Calculated properties

Ba2Ag2Te3 (C2/m) by Boltzmann equation in r2SCAN+rVV10 => coherence fraction κ$_{C}$/(κ$_{P}$ + κ$_{C}$) at 300 K in vdW-corrected r2SCAN 30.34 %, max-to-min anisotropy ratio of the phonon thermal conductivity at 300 K from r²SCAN BTE calculations 1.26, lowest principal lattice thermal conductivity at 300 K from the phonon Boltzmann equation with r2SCAN force constants 0.45 W m-1 K-1, mean relative phonon linewidth at 300 K (dispersion-corrected r2SCAN) 7.8 %, lattice thermal conductivity (κ$_{xx}$ + κ$_{yy}$ + κ$_{zz}$)/3 at 300 K (r2SCAN, BTE) 0.51 W m-1 K-1
CdCsErTe$_{3}$ (Cmcm) by Boltzmann equation in r2SCAN+rVV10 => coherence fraction κ$_{C}$/(κ$_{P}$ + κ$_{C}$) at 300 K in vdW-corrected r2SCAN 6.63 %, max-to-min anisotropy ratio of the phonon thermal conductivity at 300 K from r²SCAN BTE calculations 3.50, lowest principal lattice thermal conductivity at 300 K from the phonon Boltzmann equation with r2SCAN force constants 0.47 W m-1 K-1, mean relative phonon linewidth at 300 K (dispersion-corrected r2SCAN) 2.1 %, lattice thermal conductivity (κ$_{xx}$ + κ$_{yy}$ + κ$_{zz}$)/3 at 300 K (r2SCAN, BTE) 1.09 W m-1 K-1
In$_{5}$PbSb$_{3}$Te (P1) by Boltzmann equation in r2SCAN+rVV10 => coherence fraction κ$_{C}$/(κ$_{P}$ + κ$_{C}$) at 300 K in vdW-corrected r2SCAN 2.65 %, mean relative phonon linewidth at 300 K (dispersion-corrected r2SCAN) 1.7 %
Cu$_{2}$GeHgSTe$_{3}$ (Cm) by Boltzmann equation in r2SCAN+rVV10 => coherence fraction κ$_{C}$/(κ$_{P}$ + κ$_{C}$) at 300 K in vdW-corrected r2SCAN 3.99 %, mean relative phonon linewidth at 300 K (dispersion-corrected r2SCAN) 2.9 %
Ba$_{8}$BrP$_{5}$ (I$\bar{4}$) by Boltzmann equation in r2SCAN+rVV10 => coherence fraction κ$_{C}$/(κ$_{P}$ + κ$_{C}$) at 300 K in vdW-corrected r2SCAN 13.75 %, max-to-min anisotropy ratio of the phonon thermal conductivity at 300 K from r²SCAN BTE calculations 1.03, lowest principal lattice thermal conductivity at 300 K from the phonon Boltzmann equation with r2SCAN force constants 1.20 W m-1 K-1, mean relative phonon linewidth at 300 K (dispersion-corrected r2SCAN) 2.9 %, lattice thermal conductivity (κ$_{xx}$ + κ$_{yy}$ + κ$_{zz}$)/3 at 300 K (r2SCAN, BTE) 1.21 W m-1 K-1
AsCa$_{2}$NZn (P2$_{1}$/m) by Boltzmann equation in r2SCAN+rVV10 => coherence fraction κ$_{C}$/(κ$_{P}$ + κ$_{C}$) at 300 K in vdW-corrected r2SCAN 4.14 %, max-to-min anisotropy ratio of the phonon thermal conductivity at 300 K from r²SCAN BTE calculations 1.86, lowest principal lattice thermal conductivity at 300 K from the phonon Boltzmann equation with r2SCAN force constants 3.07 W m-1 K-1, mean relative phonon linewidth at 300 K (dispersion-corrected r2SCAN) 1.9 %, lattice thermal conductivity (κ$_{xx}$ + κ$_{yy}$ + κ$_{zz}$)/3 at 300 K (r2SCAN, BTE) 4.44 W m-1 K-1
tetragonal BiClO (P4/nmm) by Boltzmann equation in r2SCAN+rVV10 => coherence fraction κ$_{C}$/(κ$_{P}$ + κ$_{C}$) at 300 K in vdW-corrected r2SCAN 3.51 %, κ$_{lat}$ anisotropy (most conductive over least conductive direction) at T = 300 K in r2SCAN with a dispersion correction 3.76, lowest directional κ$_{L}$ at 300 K (r2SCAN+vdW) 1.41 W m-1 K-1, mean relative phonon linewidth at 300 K (dispersion-corrected r2SCAN) 2.96 %, directionally averaged κ$_{L}$ at 300 K (r2SCAN, with vdW corrections for layers and chains) 4.00 W m-1 K-1
chalcopyrite AgAlS$_{2}$ by Boltzmann equation in r2SCAN+rVV10 => coherence fraction κ$_{C}$/(κ$_{P}$ + κ$_{C}$) at 300 K in vdW-corrected r2SCAN 15.6 %, max-to-min anisotropy ratio of the phonon thermal conductivity at 300 K from r²SCAN BTE calculations 1.13, lowest principal lattice thermal conductivity at 300 K from the phonon Boltzmann equation with r2SCAN force constants 1.00 W m-1 K-1, mean relative phonon linewidth at 300 K (dispersion-corrected r2SCAN) 4.2 %, lattice thermal conductivity (κ$_{xx}$ + κ$_{yy}$ + κ$_{zz}$)/3 at 300 K (r2SCAN, BTE) 1.09 W m-1 K-1